Within HSE06 ΔSCF on r2SCAN geometries, the O_i-Ga_Zn complex in InGaZnO4 (#10) (Ga and Zn ordered in rows, charge -1, on the O site with 2 Ga at 1.89 to 1.90 Å and 2 Zn at 1.99 to 2.34 Å, atom: O with 2 Ga at 1.79 to 1.82 Å and 1 Zn at 1.99 Å, part of the defect) (remark: such values missed their lab check) is found to have a ΔE_B(O 1s) relative to the perfect-crystal O site average of -1.82 eV.
Within HSE06 ΔSCF on r2SCAN+rVV10 geometries, an O atom (bonded to H and C, and to Hf of the surface) of intact adsorbed CF3COOH on OH-terminated amorphous HfO2 (6.7 OH nm⁻²) (areal coverage of 0.84 per square nanometer) (remark: not checked against measurements; one small patch, and a learned potential made the glass; at best metastable, as a reacted form is lower; a bond of the surface opens) is found to have an O 1s binding energy shift relative to O bonded to H and C in gas-phase CF3COOH of -3.72 eV.
An O atom (in a molecule with no bond to the surface; bonded to C; accepting 2 H bonds from O) of intact adsorbed EtCOOH on hydroxylated α-cristobalite SiO2(101) (single silanols, 4.9 OH/nm²) (areal coverage of 0.61 per square nanometer) was studied in PBEsol ΔSCF on r2SCAN+rVV10 geometries (remark: not checked against measurements), where its core-level O 1s binding-energy shift (relative to O bonded to C in gaseous EtCOOH) equals -0.10 eV.
An O atom (bonded to 2 Hf at 2.01 to 2.11 Å and 1 Ga at 2.09 Å; 0.4 Å into the amorphous InGaZnO4 from the interface) in a stack of a-HfO2/a-InGaZnO4 stack was studied in r2SCAN ΔSCF on HSE06 geometries (remark: atoms' shifts narrowly missed their lab check; one small model of the interface), where its O 1s core-electron binding energy shift (ΔCEBE), with the a-InGaZnO4 interior average set to zero equals -0.62 eV.
O_i in bixbyite In2O3 (#206) (charge 0, atom: O with 1 O at 1.50 Å and 3 In at 2.13 to 2.23 Å, bonded to the defect's own O) was studied in HSE06 ΔSCF on r2SCAN geometries (remark: such values missed their lab check), where its E_B(O 1s) − E_B(O 1s, perfect crystal) equals 2.19 eV.
An O atom (bonded to 2 Si at 1.72 to 1.74 Å and 1 Hf at 2.24 Å; at the interface) in a stack of HfO2 on Si(001) was studied in HSE06 ΔSCF (remark: atoms' shifts narrowly missed their lab check; one small model of the interface), where its O 1s core-electron binding energy shift (ΔCEBE), with the a-HfO2 interior average set to zero equals 1.79 eV.
An O atom (neighbours In at 2.11 Å (which has 5 O), In at 2.12 Å (6 O), In at 2.14 Å (6 O); 2.59 Å from the defect) at interstitial H (charge -1; as H on metal; nearest metals Zn at 1.8 Å, In at 2.0 Å, In at 2.1 Å, Zn at 3.2 Å and In at 3.3 Å) in amorphous mixed oxide of indium, gallium and zinc in the atomic proportions 10:1:1 was studied in HSE06 ΔSCF on r2SCAN geometries (remark: not checked against measurements; a learned potential made the glass; usually not the lowest form at this charge; without the cell's charged background, about 0.2 eV higher per unit of positive charge), where its O 1s binding energy relative to the average for oxygen in the defect-free film equals -0.78 eV.